Calculated properties

P42/nmc ZrO2(101) on P-3m1 CaMg2As2(0001) / r²SCAN+rVV10 with HSE06 band edges / valence offset (film less substrate) -3.73 eV / conduction offset (film less substrate) 0.121 eV
rutile-type SiO2(100)/Ag(111) interface / r²SCAN+rVV10 (remark: this method failed a lab check: a work of adhesion's change between two substrates) / work of separation 0.370 J/m² / work of adhesion (at most twice the metal's surface energy) 0.374 J/m² / contact angle 134 degrees; vs observed: Ag on SiO2: work of adhesion 0.174 J/m² (1373 K, liquid metal, in He-5%H2, sessile drop)
P-3m1 MgAl2C2(10-11)/P21/c HfO2(10-1) / r²SCAN+rVV10 with HSE06 band edges / valence offset (film less substrate) 3.15 eV / conduction offset (film less substrate) 0.0106 eV
Fm-3m Ag(100)/I41/a BaMoO4(101) junction, fit 3 / r²SCAN+rVV10 / shortest distance across 2.51 Å / interface dipole 1.57 eV
I-43m Pd16S7(110) on Fm-3m Cu(110) / r²SCAN+rVV10 / work of separation 3.17 J/m² / shortest distance across 2.20 Å / contact potential 0.370 eV
F-43m GaSb(111)A on Pnma SrCaSn(001) / r²SCAN+rVV10 with HSE06 band edges / valence offset (film less substrate) -0.0900 eV / conduction offset (film less substrate) -0.0949 eV
P3121 Te(10-10) on I4/mmm K2HgO2(001), fit 2 / r²SCAN+rVV10 with HSE06 band edges / valence offset (film less substrate) 0.359 eV / conduction offset (film less substrate) -2.52 eV
Fd-3m YRh2(110)/Fm-3m GeTe(110) junction / r²SCAN+rVV10 / shortest distance across 2.38 Å / interface dipole -0.917 eV
Imma Ca3GeO(011) on P63/mmc MoSe2(0001), fit 2 / r²SCAN+rVV10 / work of separation 0.682 J/m² / shortest distance across 2.77 Å / interface dipole -0.872 eV
P-1 HfZrO4(101) [baddeleyite (-101)]/Pnma SrGd2O4(001) junction / r²SCAN+rVV10 / work of separation 1.86 J/m² / shortest distance across 1.94 Å / interface dipole 1.23 eV
Pmn21 TaIrTe4(001)/Fm-3m Cu(100) junction, fit 3 / r²SCAN+rVV10 / work of separation 1.09 J/m² / shortest distance across 2.46 Å / contact potential -0.0902 eV
Im-3m Na(110)/Im-3m Ta(110) junction, fit 3 / r²SCAN+rVV10 / work of separation 1.39 J/m² / shortest distance across 3.08 Å / contact potential -2.00 eV
Fm-3m KH(100)/Pm-3m BaSnO3(100), fit 3 / r²SCAN+rVV10 with HSE06 band edges / valence offset (film less substrate) -0.216 eV / conduction offset (film less substrate) 1.71 eV
Cmc21 Bi2GeO5(100) on F-43m AlP(100) / r²SCAN+rVV10 / work of separation 2.52 J/m² / shortest distance across 1.72 Å / interface dipole 1.10 eV
SrCu2S2 (space group I41/amd), (100) surface / r2SCAN / ionization energy 4.6 eV
W-terminated WC(0001)/CuAu(101) interface / r²SCAN+rVV10 / work of separation 3.95 J/m² / work of adhesion (at most twice the metal's surface energy) 2.81 J/m² / contact angle 0 degrees / spacing 2.23 Å